DFT results

(2×1) Si₀.₅Ge₀.₅(100) with one fluorine atom chemisorbed on each atom of the surface dimers, etch step (*Ge)(*GeF)(*Si)SiF + HF(g) → (*GeF)(*Si)SiF2 + *GeH (HF breaking the Si-Ge back bond), Si site, nearest neighbors before the step: F 1.59 Å, Si 2.35 Å, Ge 2.39 Å, Ge 2.47 Å, bond broken: 2.39 Å, cell area: 1.22 nm²
functional: rev-vdW-DF2//r2SCAN+rVV10
remark: r2SCAN+rVV10 missed its lab check on barriers; one random arrangement of the alloy
activation barrier (from the adsorbed state): 1.48 eV
transition-state energy (relative to the separated reactants): 0.99 eV
reverse barrier: 1.47 eV

diamond (C), Pd substitutional, defect charge -1, spin moment 3 μB, phonon-electron scattering not included
functional: r2SCAN + T-matrix and Boltzmann transport
remark: this method missed its lab check on dopants that give free carriers; leaves out scattering by the defect's spin or reorientation
lattice thermal conductivity at 300 K (1e17 defects/cm³): 2310 W/(m K)
lattice thermal conductivity at 300 K (1e18 defects/cm³): 2160 W/(m K)
lattice thermal conductivity at 300 K (1e19 defects/cm³): 1510 W/(m K)
lattice thermal conductivity at 300 K (1e20 defects/cm³): 501 W/(m K)